When MgBe2As2 (space group P-3m1) is calculated with HSEsol, the net magnetization is 0.00 Bohr magnetons per atom.

When Sc7As4Te3 (space group R-3m) is calculated with DFT (PBEsol), the elastic shear modulus is 53 GPa and the elastic modulus is 131 GPa.

When Ag2BeSiO4 (space group I-4) is calculated with DFT (r2SCAN), the formation energy is -1.93 eV/atom.

We ran r2SCAN, from the optical spectrum on Sc3CO2 (space group Immm) and found that its plasma frequency ωp of the free electrons is 4.85 eV.

When NaCdSb (space group Pnma) (temperature: 300) is calculated with derived from AMSET without the carriers' screening of phonons (r2SCAN's bands fitted to HSE06's, with spin-orbit coupling), and from the phonons' Boltzmann equation (r2SCAN), the peak p-type ZT at 900 K with the lattice thermal conductivity scaled from 300 K is 1.34.

When the full-Heusler Co2MnSn(311) surface is calculated with DFT (r2SCAN), the work function φ is 4.24 eV.

When the Ca2ScTaO6(1-10) surface (space group P-1) is calculated with DFT (r2SCAN), the E_surf is 1.43 J/m2.

We ran r2SCAN with the gap of HSE06, with independent particles on Th2N2S (space group P-3m1) and found that its max. principal RI (λ = 1550 nm) is 2.62.

We ran r2SCAN+rVV10 on NdP3O9 (space group C2221) (remark: 4f moments left out) and found that its net magnetization is 0.00 Bohr magnetons per atom.

When Bi4WO8Te (space group Pnc2) is calculated with DFT (r2SCAN), the volume per atom is 16.3 A^3/atom.

We ran r2SCAN+U on FeGa2(PO4)3 (space group Cmcm) and found that its net magnetization is 0.00 Bohr magnetons per atom.

When VOCl (space group I4/m) is calculated with r2SCAN+U (remark: the magnetic order is undecided), the largest atom-resolved magnetic moment is 1.51 μB, the spontaneous magnetization is 0.48 T and the lowest energy among non-FM spin configurations, referenced to FM is 1 meV per magnetic atom. When VOCl (orthorhombic, Pmmn) is measured, the ordered moment is 1.48 μB (for V, 4 K).